Computed values

* tetragonal Eu2Cs3Cl7 [I4/mmm]: r2SCAN+rVV10 energy above the hull (EAH) 18 meV per atom, E_coh 3.93 eV per atom, D_calc 3.62 g/cc
* hexagonal Au4PdLa [P-6m2]: r²SCAN plasma energy 4.61 eV, RMS Fermi velocity 6.16 ×10⁵ m/s, figure of merit ρ_0λ 15.3 ×10⁻¹⁶ Ω m², plasma frequency along the direction where it is lowest 3.81 eV, maximum plasma frequency 5.88 eV, ρ_0λ along the best axis 10.2 ×10⁻¹⁶ Ω m²
* orthorhombic FeBaN3 [Cmcm]: HSE computed E_g (direct) 1.73 eV
* trigonal Ga7Au12Ba2 [P-3]: r²SCAN electron occupation of the 4p subshell per gallium atom 2.4, centroid of the occupied Ga 4p PDOS (E_F = 0) -3.63 eV